First-principles data

[DD-RSH-CAM] CsK2BiO4 (I-42m), at 5 GPa: calculated smallest direct gap = 5.574 eV
[MS-PBEl] InBiO4 (Cmcm): calculated smallest direct gap = 0.463 eV
[PET-OMat-S (machine-learned potential)] SrAu2GaSn (Imm2): volume = 23.9 Å³ per atom
[HSE06] ordered ZnSn0.5Ge0.5N2 (Pc): highest zone-centre vibration of the computed cell = 753.0 cm⁻¹, energy of mixing from ZnGeN2 and ZnSnN2 in the Pna21 structure = 4.332 meV/atom
[r2SCAN+D3(BJ)-ATM] HfTi5In2 (Cmmm): volume = 18.5 Å³ per atom
[CAM-B3LYP] Cs3KRb2Au3I3 (Cm): calculated smallest direct gap = 6.076 eV
[HSE06] ordered Ti0.5Hf0.5C (R-3m): volume = 11.3 Å³ per atom
[r2SCAN+D3(BJ)] Ac4N2TeSeI2 (Cm): mean electron effective mass = 0.39 electron masses
[PBEsol] CuAl (P4/mmm) (remark: without LO-TO splitting): highest zone-center phonon frequency = 262 cm⁻¹
[PBEsol] ScZn2 (P6/mmm): elastic Debye temperature = 405.6 K
[r²SCAN] ScGa5N6 (Cm): mean electronic relative permittivity = 5.735, long-wavelength refractive index (mean over directions) = 2.395
[SCAN+rVV10] Ni5SiAs (P4/mmm), -0.5% uniaxial strain along [001]: calculated band gap = 0.00 eV
[r2SCAN+rVV10] Sr6S5Te (C2/m): volume = 28.8 Å³ per atom
[rigid-ion Morse (force field)] MgZn2O3 (I-4m2), at 2 GPa: volume = 11.6 Å³ per atom
[Stillinger-Weber (force field)] ordered Cd0.4Hg0.4Zn0.2Se (Cm), +0.75% biaxial strain in the (001) plane: lowest optical phonon at the zone centre (negative if imaginary) = 52.50 cm⁻¹
[AM05] Au2PdCuIn2 (C2) (remark: doubtful: it includes the strain energy of another functional's geometry): formation energy = -0.18 eV per atom
[r²SCAN] Ga2AsSb (P3m1): lattice constant a = 4.165 Å, lattice constant c = 13.73 Å, density = 5.410 g/cm³, mean distance to the nearest neighbour = 2.523 Å, shortest distance from Ga to its first shell of neighbours = 2.461 Å, longest distance from Ga to its first shell of neighbours = 2.666 Å
[optB88-vdW] GaBNP (P3m1), -2.4% biaxial strain in the (0001) plane: mean electron effective mass = 0.25 electron masses
[SevenNet-l3i5 (machine-learned potential)] ZrWCoSi2 (I-4m2), +1.5% biaxial strain in the (110) plane: lowest optical phonon at the zone centre (negative if imaginary) = 23.00 cm⁻¹
[optB88-vdW] Fe4GaZn (P-1): net magnetic moment = 1.47 μB per atom
[MACE-MPA-0+D3(BJ) (machine-learned potential)] ScBiSe2Cl2 (Cm): formation energy = -1.40 eV per atom
[r²SCAN] ordered Mg0.5Hg0.5S (R-3m), +1% biaxial strain in the (0001) plane (remark: without LO-TO splitting): highest zone-center phonon frequency = 387 cm⁻¹
[r²SCAN] GeSiC2 (R3m): lattice constant a = 3.153 Å, lattice constant c = 16.17 Å, density = 4.462 g/cm³, mean distance to the nearest neighbour = 1.774 Å, shortest distance from Si to its first shell of neighbours = 1.928 Å, longest distance from Si to its first shell of neighbours = 1.928 Å
[PBEsol+DMFT] MnFeNiGa (F-43m), at 2.5 GPa: largest lasting moment of a d shell in the paramagnet = 3.117 μB, largest instantaneous moment of a d shell = 3.373 μB